SrCaCu(PO₄)₂ (P-1)
functional: HSE06
calculated smallest direct band-gap energy E_g,dir: 4.22 eV

Mg₄MnTe₅ (I-4)
functional: HSE06
calculated smallest direct band-gap energy E_g,dir: 3.28 eV
calculated band gap with SOC: 3.06 eV

CdAl₄As₄S (R3m)
functional: GW (G0W0@r²SCAN)
calculated smallest direct band-gap energy E_g,dir: 2.63 eV
quasiparticle residue at the top of the valence band: 0.78
Z_CBM: 0.80
calculated band gap with SOC: 2.54 eV
calculated smallest same-k valence-to-conduction gap with SOC: 2.54 eV

FePO4 (P21/c)
functional: HSE06
calculated smallest direct band-gap energy E_g,dir: 4.42 eV

Ba₂Cr₄GeSe₁₀ (P-1)
functional: HSE06
calculated smallest direct band-gap energy E_g,dir: 1.34 eV
experimental value: band gap 0.64 eV (triclinic)

Sr₆As₂PN (P2₁/c)
functional: HSE06
calculated smallest direct band-gap energy E_g,dir: 1.47 eV
calculated band gap with SOC: 1.46 eV

C₉H₁₀HoN₃O₉ (P-1)
functional: HSE06
remark: 4f levels left out
calculated smallest direct band-gap energy E_g,dir: 4.29 eV

NaMgMn2O4 (P-1)
functional: r²SCAN+U
calculated smallest direct band-gap energy E_g,dir: 1.87 eV

Ba2MnNpS5 (Cmc21)
functional: r²SCAN+rVV10
calculated smallest direct band-gap energy E_g,dir: 1.12 eV
calculated band gap with SOC: 1.05 eV

B1 ZnO
functional: HSE06
calculated smallest direct band-gap energy E_g,dir: 3.96 eV
calculated band gap with SOC: 2.73 eV
experimental value: ZnO (P63mc): band gap 3.25 eV (direct); ZnO (adamantine, P63mc): band gap 3.3 eV (300 K)

TlBaMoF₆ (P-31c)
functional: HSE06
calculated smallest direct band-gap energy E_g,dir: 3.09 eV

RhAsTe (P213)
functional: HSE06
calculated smallest direct band-gap energy E_g,dir: 1.38 eV
calculated band gap with SOC: 0.97 eV
calculated smallest same-k valence-to-conduction gap with SOC: 1.34 eV

CeTe₂Br₂ (C2/m)
functional: HSE06
calculated smallest direct band-gap energy E_g,dir: 0.55 eV

NaTl₂MnCl₆ (I4/m)
functional: HSE06
calculated smallest direct band-gap energy E_g,dir: 1.66 eV
calculated band gap with SOC: 1.62 eV

AgTcBr5 (C2/c)
functional: HSE06
calculated smallest direct band-gap energy E_g,dir: 1.48 eV

C₁₀H₁₀FNO₃S (P-1)
functional: HSE06
calculated smallest direct band-gap energy E_g,dir: 2.94 eV
calculated band gap with SOC: 2.85 eV